Rb3CrO8 (I-42m), Mn substituting for Cr, 1 in 4 / HSE06 / calculated widest gap near the Fermi level 2.098 eV / calculated gap between filled and empty levels 2.098 eV / net spin moment of the cell 5 μB / largest spin moment on one atom 3.039 μB
Ga2AlP2As (Pmm2), Ge substituting for Al (GeAl) (next to 2 As and 2 P), 1/4 substitution / PBEsol / calculated widest gap near the Fermi level 0.794 eV / calculated gap between filled and empty levels 0.000 eV
CdZn3Se2Te2 (Amm2), Al substituting for Zn (AlZn) (site 1 of 2), with 8.33% aluminum / r2SCAN+SOC / calculated widest gap near the Fermi level 0.876 eV / calculated gap between filled and empty levels 0.000 eV
Li2AgBiCl6 (R3), Ti substituting for Bi (TiBi), 1/4 substitution / HSE06 (remark: doubtful: the run may have ended in a false, metastable or unconverged electronic or spin state) / calculated widest gap near the Fermi level 2.789 eV / calculated gap between filled and empty levels 2.789 eV
CsCu3S2 (P-3m1) / HSE06 / calculated widest gap near the Fermi level 2.854 eV / calculated gap between filled and empty levels 2.854 eV
Cd9SnSe8 (R3m), far configuration / HSE06 / calculated widest gap near the Fermi level 0.362 eV / calculated gap between filled and empty levels 0.362 eV / net spin moment of the cell 4 μB / largest spin moment on one atom 0.467 μB
Y3MoO6 (R-3), Ti substituting for Y (TiY), with 16.7% titanium / HSE06 (remark: doubtful) / calculated widest gap near the Fermi level 2.571 eV
Mg2ZnBN3 (P63/mmc) / LDA / calculated widest gap near the Fermi level 0.934 eV / calculated gap between filled and empty levels 0.934 eV
double perovskite strontium aluminum niobate, Mo substituting for Al (MoAl), 1/4 substitution / PBEsol / calculated widest gap near the Fermi level 1.797 eV / calculated gap between filled and empty levels 0.000 eV
LaInPo2 (Amm2), neutral Cu interstitial defect (Cu_i), 24 atoms per supercell / r2SCAN / calculated widest gap near the Fermi level 0.384 eV / calculated gap between filled and empty levels 0.000 eV
Cd3ZnTe4 (Pmc21), neutral Te vacancy (site 1 of 4), 32-atom cell / CAM-B3LYP+SOC / calculated widest gap near the Fermi level 3.281 eV / calculated gap between filled and empty levels 3.281 eV
Pt5S4Se6 (P-3m1), neutral S vacancy (VS) (site 2 of 2), 45 atoms per supercell / HSE03 / calculated widest gap near the Fermi level 0.292 eV / calculated gap between filled and empty levels 0.054 eV
tetragonal PbTiO3 (P4mm), Cd substituting for Ti, 1 in 8 / r2SCAN / calculated widest gap near the Fermi level 2.315 eV / calculated gap between filled and empty levels 0.000 eV
Ba3In2P4 (C2/c), As substituting for P (AsP) (site 1 of 2), 1/16 substitution / DD-RSH-CAM / calculated widest gap near the Fermi level 1.872 eV / calculated gap between filled and empty levels 1.872 eV
Al2B5N7 (R3m), C substituting for N (CN) (site 4 of 7), with 14.3% carbon / PBEsol / calculated widest gap near the Fermi level 0.622 eV / calculated gap between filled and empty levels 0.000 eV
Fr2NiO2 (I4/mmm) / sX-LDA / calculated widest gap near the Fermi level 3.167 eV / calculated gap between filled and empty levels 3.167 eV / largest spin moment on one atom 1.654 μB
La5AgS8 (I-4), neutral S vacancy (VS) (site 2 of 2), 28 atoms per supercell / PBEsol / calculated widest gap near the Fermi level 0.863 eV / calculated gap between filled and empty levels 0.863 eV
ZrO2 (Pca21), Ca substituting for Zr, 25% Ca / rVV10 / calculated widest gap near the Fermi level 3.289 eV / calculated gap between filled and empty levels 0.000 eV; vs measured: undoped ZrO2 (phase not stated): band gap 5.7 eV (approximate)
Sr2CuP2O8 (C2/m), neutral O self-interstitial (O_i), 26 atoms per supercell / HSE06 (remark: not the ground state; doubtful) / calculated widest gap near the Fermi level 3.383 eV
NaGaTe2 (I-42d) / r2SCANh / calculated widest gap near the Fermi level 2.469 eV / calculated gap between filled and empty levels 2.469 eV
YCd2BiO6 (R3), neutral Cd vacancy (VCd) (site 2 of 2), 30 atoms per supercell / DD-r2SCANH (remark: doubtful) / calculated widest gap near the Fermi level 2.029 eV
Ca2LaFeO6 (R-3) / DD-RSH-CAM (remark: not the ground state) / calculated widest gap near the Fermi level 1.771 eV / calculated gap between filled and empty levels 1.771 eV / largest spin moment on one atom 3.635 μB
rock-salt CaO (Fm-3m), H substituting for O, 1 in 27 / mTASK / calculated widest gap near the Fermi level 5.816 eV / calculated gap between filled and empty levels 0.000 eV; vs measured: undoped CaO (rocksalt, Fm-3m): band gap 6.9 eV
zinc silicate-II / HISS / calculated widest gap near the Fermi level 5.842 eV / calculated gap between filled and empty levels 5.842 eV; vs measured: Zn2SiO4 (willemite, R-3): band gap 5.4 eV